DFT results

* clean NiSi(010) surface (indexed in Pnma with b as the shortest axis), surface Ni atom (bonded to 4 Si, and to 2 C of the adsorbate; 0.2 Å above the adsorbate-free surface's top heavy atom) beside intact adsorbed acetylacetone (enol), coverage 0.89 per nm²: PBEsol ΔSCF on r2SCAN+rVV10 geometries (remark: its lab check passed, but had no case like this; the thin slab distorts; the surface is metastable, as it has a lower form; its calibration, in a metal, may not carry over) core-level Ni 2p3/2 binding energy (from the Fermi level, calibrated to one measured line) 852.99 eV
* pristine NiAl(110), surface Ni atom (bonded to H, 6 Al and 4 Ni; level with the adsorbate-free surface's top heavy atom) beside intact adsorbed SiHMe3, coverage 1.08 per nm²: r2SCAN ΔSCF on r2SCAN+rVV10 geometries (remark: its lab check passed, but had no case like this) core-level Ni 2p3/2 binding energy (from the Fermi level, calibrated to one measured line) 852.68 eV, core-level Ni 2p3/2 binding-energy shift (relative to the substrate's own line) -0.19 eV, initial-state part of the Ni 2p3/2 shift (relative to the substrate's own line) -0.07 eV, final-state (screening) part of the Ni 2p3/2 shift (relative to the substrate's own line) -0.12 eV
* bare Ni(100): RPBE ΔSCF on r2SCAN+rVV10 geometries (remark: its calibration, in a metal, may not carry over) core-level Ni 2p3/2 binding energy (interior line, in the bulk, from the Fermi level, calibrated to one measured line) 852.08 eV